First-principles data

θ-aluminium trifluoride / r²SCAN / net magnetic moment: 0.0 μB/atom
film of CaS(100) on NdSF(001) / r²SCAN+rVV10 / work of separation: 1.10 J/m² / shortest distance across: 2.71 Å / interface dipole: -1.55 eV
film of ZrSi2(010) on Ti2AlN(0001) / r²SCAN+rVV10 / work of separation: 5.44 J/m² / shortest distance across: 2.58 Å / contact potential: 0.512 eV
amorphous Al0.7Zn0.3O0.98N0.25 on GaN / r²SCAN with hybrid band edges (remark: a learned potential made the glass) / hole barrier: 0.253 eV